DFT results

## CoH$_2$Sc (space group Pmmm, no. 47)
DFT (r2SCAN) results
electronic density of states near the Fermi level (within about 0.2 eV): 0.433 states/eV per atom
mean carrier speed at the Fermi energy: 3.766 10⁵ m/s
spin polarization near the Fermi level: 20.38 %
highest spin magnetic moment among all atomic sites: 0.707 μB

## C$_2$TaTi (space group R-3m, no. 166), +2.4% uniaxial strain parallel to [1-100]
DFT (PBEsol) results
electronic density of states near the Fermi level (within about 0.2 eV): 0.302 states/eV per atom
mean carrier speed at the Fermi energy: 6.495 10⁵ m/s

## TaW6 (space group Fmmm), -2% biaxial strain in the (010) plane
DFT (PBE) results
electronic density of states near the Fermi level (within about 0.2 eV): 0.399 states/eV per atom
total energy per atom referenced to zero strain: 22.93 meV/atom
mean in-plane stress (negative in compression): -11.20 GPa

## FeSb$_2$ (space group I4/mcm, no. 140)
DFT (r2SCAN) results
electronic density of states near the Fermi level (within about 0.2 eV): 0.563 states/eV per atom
highest spin magnetic moment among all atomic sites: 2.384 μB

## Ac$_2$HgZn (space group Fm-3m, no. 225)
DFT-LDA results
electronic density of states near the Fermi level (within about 0.2 eV): 0.984 states/eV per atom

## SiSn (space group Cm), +2% biaxial strain in the (010) plane, other dimensions held
DFT (PBE) results
electronic density of states near the Fermi level (within about 0.2 eV): 0.068 states/eV per atom
total energy per atom referenced to zero strain: 8.703 meV/atom
mean in-plane stress (negative in compression): 2.337 GPa

## Co2Si (space group P63/mmc), on the lattice of Pd2Si
DFT (PBE) results
electronic density of states near the Fermi level (within about 0.2 eV): 1.839 states/eV per atom
spin polarization near the Fermi level: -67.40 %
highest spin magnetic moment among all atomic sites: 1.459 μB

## Co$_3$GeNiSi$_3$ (space group Pm, no. 6), lattice parameters set to Pt$_3$NiGeSi$_3$ values
DFT-LDA results
electronic density of states near the Fermi level (within about 0.2 eV): 0.607 states/eV per atom

## Ge$_4$PdPt$_3$ (space group Pm, no. 6)
DFT (r2SCAN) results
electronic density of states near the Fermi level (within about 0.2 eV): 0.255 states/eV per atom

## InTe (space group Fm-3m)
r2SCAN+D3(BJ)-ATM+SOC results
electronic density of states near the Fermi level (within about 0.2 eV): 0.467 states/eV per atom

## Al$_3$N$_4$Sb (space group P-43m, no. 215)
DFT (PBE) results
electronic density of states near the Fermi level (within about 0.2 eV): 0.338 states/eV per atom

## MgNi$_4$Sn (space group P-6m2, no. 187), P = 10 GPa
revPBE results
electronic density of states near the Fermi level (within about 0.2 eV): 0.675 states/eV per atom

## AsMoSi (space group P4/nmm, no. 129)
DFT (PBE) results
electronic density of states near the Fermi level (within about 0.2 eV): 0.595 states/eV per atom
G$_{VRH}$: 83.60 GPa
polycrystalline Young's modulus (Hill): 213.7 GPa
elastic stiffness c11: 235.0 GPa
elastic stiffness c12: 136.2 GPa
elastic stiffness c13: 107.9 GPa

## Ag3Sb (space group P-6m2), -1% biaxial strain in the (0001) plane
DFT (PBEsol) results
remark: doubtful
electronic density of states near the Fermi level (within about 0.2 eV): 0.327 states/eV per atom
mean carrier speed at the Fermi energy: 10.12 10⁵ m/s

## Co$_2$CuIn (space group P3m1, no. 156)
RPBE results
electronic density of states near the Fermi level (within about 0.2 eV): 0.806 states/eV per atom
highest spin magnetic moment among all atomic sites: 1.855 μB

## N$_4$TaTiW$_2$ (space group P3m1, no. 156)
DFT (PBE) results
electronic density of states near the Fermi level (within about 0.2 eV): 0.496 states/eV per atom